isolated Al adatom on Al(111) with 0.25 ML of Mn substituted into the surface layer | GGA-PBEsol (remark: the added element's arrangement is assumed) | nearest-neighbor Al distance at the saddle point of the minimum-barrier hop 2.61 Å | adatom z coordinate at the saddle point of the easiest hop, with the clean surface's topmost atom at z = 0 2.03 Å | Bader charge at the transition state of the lowest-barrier hop 0.11 e | magnitude of the adatom's Hirshfeld spin moment at the transition state of the lowest-barrier hop 0.05 μ_B